Computed values

formula & system & method & remark & result \\
\hline
Sn-doped 2H-WSe$_2$ (P63/mmc) with 4.17% of W sites substituted (6.7×10²⁰ cm⁻³) & bulk layered crystal, charge-neutral dopants in a periodic supercell, lattice of the undoped host from r2SCAN+rVV10, local symmetry -6m2, spin-orbit omitted & r²SCAN on r²SCAN+rVV10 geometries & not checked against measurements; another form is close in energy, and other methods may prefer it & valence-band shift ΔE$_v$ relative to the undoped crystal, aligned at the host cores -0.077 eV; unfolded weight at the valence band edge E$_v$ 52 %; Sn character at the top of the valence band 6.1 %; E$_v$(minority spin) − E$_v$(majority spin) 0.127 eV; dopant-induced CB edge shift (host-core reference) 0.023 eV; unfolded weight at the conduction band edge E$_c$ 86 % \\
S-doped Ge (Fd-3m, 3.4×10²⁰ cm⁻³, 0.781 at.% substitutional S) & periodic neutral impurities, r2SCAN lattice of the undoped host, spin-orbit coupling neglected, conduction band minimum taken at the L point & LAK on r²SCAN geometries & not checked against measurements; its carriers are neither clearly free nor bound & valence-band shift ΔE$_v$ relative to the undoped crystal, aligned at the host cores -0.052 eV; unfolded weight at the valence band edge E$_v$ 97 %; S character at the top of the valence band 0.7 %; dopant-induced CB edge shift (host-core reference) 0.000 eV; unfolded weight at the conduction band edge E$_c$ 89 %; sulfur character of the conduction band edge 0.8 % \\
Fd-3m Ge with [Zn_Ge] = 1.4×10²¹ cm⁻³ (3.12% of lattice sites) & periodic neutral impurities, r2SCAN lattice of the undoped host, spin-orbit coupling neglected, conduction band minimum taken at the L point & DFT (r2SCAN) & not checked against measurements & valence-band shift ΔE$_v$ relative to the undoped crystal, aligned at the host cores 0.321 eV; unfolded weight at the valence band edge E$_v$ 89 %; Zn character at the top of the valence band 5.4 %; dopant-induced CB edge shift (host-core reference) 0.176 eV; unfolded weight at the conduction band edge E$_c$ 92 %; zinc character of the conduction band edge 1.4 % \\
cubic SrTiO$_3$ (Pm-3m) doped with Sn on 12.5% of the Ti sites (2.1×10²¹ cm⁻³) & neutral dopants on a regular lattice, r2SCAN cell of the dopant-free crystal, SOC off & TASK on r²SCAN geometries & not checked against measurements; forms that distort the whole host were lower & valence-band shift ΔE$_v$ relative to the undoped crystal, aligned at the host cores -0.049 eV; unfolded weight at the valence band edge E$_v$ 100 %; Sn character at the top of the valence band 0.0 %; dopant-induced CB edge shift (host-core reference) 0.063 eV; unfolded weight at the conduction band edge E$_c$ 59 %; tin character of the conduction band edge 0.0 % \\
2H-MoS2 (P63/mmc) with O on 2.08% of the S sites (7.7×10²⁰ cm⁻³) & bulk layered crystal, periodic array of neutral dopants, at the undoped r2SCAN+rVV10 lattice, no spin-orbit coupling & HSE06 on r²SCAN+rVV10 geometries & not checked against measurements & valence-band shift ΔE$_v$ relative to the undoped crystal, aligned at the host cores 0.020 eV; unfolded weight at the valence band edge E$_v$ 98 %; O character at the top of the valence band 1.0 %; dopant-induced CB edge shift (host-core reference) 0.035 eV; unfolded weight at the conduction band edge E$_c$ 95 %; oxygen character of the conduction band edge 0.4 % \\
AlN (space group P63mc) with 1.39% O occupancy of the N sites (6.7×10²⁰ O atoms per cm³) & neutral dopants on a regular lattice, r2SCAN cell of the dopant-free crystal, SOC off & TASK on r²SCAN geometries & not checked against measurements & valence-band shift ΔE$_v$ relative to the undoped crystal, aligned at the host cores -0.029 eV; unfolded weight at the valence band edge E$_v$ 98 %; O character at the top of the valence band 0.2 %; dopant-induced CB edge shift (host-core reference) -0.196 eV; unfolded weight at the conduction band edge E$_c$ 88 %; oxygen character of the conduction band edge 4.1 % \\
Se-substituted GaP (F-43m, 3.12% Se occupancy on the P site, 7.7×10²⁰ cm⁻³) & neutral dopants on a regular lattice, r2SCAN cell of the dopant-free crystal, SOC off & TASK on r²SCAN geometries & not checked against measurements & valence-band shift ΔE$_v$ relative to the undoped crystal, aligned at the host cores -0.059 eV; unfolded weight at the valence band edge E$_v$ 99 %; Se character at the top of the valence band 1.8 %; dopant-induced CB edge shift (host-core reference) -0.078 eV; unfolded weight at the conduction band edge E$_c$ 90 %; selenium character of the conduction band edge 3.1 % \\
InAlP$_2$:Sn (P-4m2, [Sn] = 6.8×10²⁰ cm⁻³, 6.25% of Al sites) & ordered alloy, periodically repeated neutral dopants, lattice constants fixed at the undoped r2SCAN values, no SOC & DFT (r2SCAN) & not checked against measurements; its carriers are neither clearly free nor bound & valence-band shift ΔE$_v$ relative to the undoped crystal, aligned at the host cores -0.024 eV; unfolded weight at the valence band edge E$_v$ 99 %; Sn character at the top of the valence band 0.5 %; E$_v$(minority spin) − E$_v$(majority spin) 0.015 eV; dopant-induced CB edge shift (host-core reference) -0.031 eV; unfolded weight at the conduction band edge E$_c$ 99 % \\
BP (F-43m) with a substitutional tellurium concentration of 2.7×10²¹ cm⁻³ (6.25% of the phosphorus sublattice) & neutral dopants on a regular lattice, r2SCAN cell of the dopant-free crystal, SOC off & TASK on r²SCAN geometries & not checked against measurements & valence-band shift ΔE$_v$ relative to the undoped crystal, aligned at the host cores -0.088 eV; unfolded weight at the valence band edge E$_v$ 98 %; Te character at the top of the valence band 5.0 %; dopant-induced CB edge shift (host-core reference) -0.186 eV; unfolded weight at the conduction band edge E$_c$ 99 %; tellurium character of the conduction band edge 7.9 % \\
cubic SrTiO$_3$ (Pm-3m) doped with Zr on 6.25% of the Ti sites (1.0×10²¹ cm⁻³) & neutral dopants on a regular lattice, r2SCAN cell of the dopant-free crystal, SOC off & TASK on r²SCAN geometries & not checked against measurements; forms that distort the whole host were lower & valence-band shift ΔE$_v$ relative to the undoped crystal, aligned at the host cores -0.023 eV; unfolded weight at the valence band edge E$_v$ 100 %; Zr character at the top of the valence band 0.0 %; dopant-induced CB edge shift (host-core reference) 0.045 eV; unfolded weight at the conduction band edge E$_c$ 84 %; zirconium character of the conduction band edge 0.6 % \\
GaAs (F-43m) with Pb on 3.12% of the Ga sites (6.9×10²⁰ cm⁻³) & periodic array of neutral dopants, at the undoped r2SCAN lattice, no spin-orbit coupling & TASK on r²SCAN geometries & not checked against measurements & valence-band shift ΔE$_v$ relative to the undoped crystal, aligned at the host cores 0.009 eV; unfolded weight at the valence band edge E$_v$ 98 %; Pb character at the top of the valence band 1.3 %; E$_v$(minority spin) − E$_v$(majority spin) 0.023 eV \\
cubic SrTiO$_3$ (Pm-3m) with Si at 3.7% of the Ti positions and a dopant density of 6.2 × 10²⁰ /cm³ & neutral dopants on a regular lattice, r2SCAN cell of the dopant-free crystal, SOC off & TASK on r²SCAN geometries & not checked against measurements & valence-band shift ΔE$_v$ relative to the undoped crystal, aligned at the host cores 0.044 eV; unfolded weight at the valence band edge E$_v$ 98 %; Si character at the top of the valence band 0.0 %; dopant-induced CB edge shift (host-core reference) 0.011 eV; unfolded weight at the conduction band edge E$_c$ 90 %; silicon character of the conduction band edge 0.0 % \\